Calculated properties

[r²SCAN+rVV10] rhombohedral caesium iodate (R3m): heat of formation = -1.09 eV/atom; vs experiment: CsIO3 (phase not stated): formation enthalpy = -526.3 kJ/mol, or -1.091 eV/atom (298 K)
[r²SCAN0] Hf2ZrO6 (I41/amd): heat of formation = -3.82 eV/atom
[DFT-r2SCAN] monoclinic Fe2PtSe9 (P2_1): heat of formation = -0.20 eV/atom
[DFT-r2SCAN] trigonal B2PS (P-3m1): heat of formation = -0.41 eV/atom
[DFT-HSE06] orthorhombic K2Hf3O6(O2) (Cmcm): heat of formation = -2.83 eV/atom
[DFT-r2SCAN] cubic Mn3Fe4Co8Ge (Pm-3m): heat of formation = -0.21 eV/atom
[DFT-r2SCAN] monoclinic ScW2C3 (C2/m): heat of formation = -0.28 eV/atom
[HSE06+D3] BF3 (P63/m): heat of formation = -2.93 eV/atom
[r²SCAN+rVV10] cubic barium dichloride: heat of formation = -3.01 eV/atom; vs experiment: BaCl2 (Pnma): formation enthalpy = -860.1 kJ/mol (298.15 K)
[DFT-r2SCAN] orthorhombic LaWB4 (Pbam): heat of formation = -0.49 eV/atom
[r²SCAN+rVV10] tetragonal AgBi4Cu3O4Se4 (P-42m): heat of formation = -0.75 eV/atom
[DFT-r2SCAN] orthorhombic tantalum oxide nitride (Pmn2_1): heat of formation = -2.05 eV/atom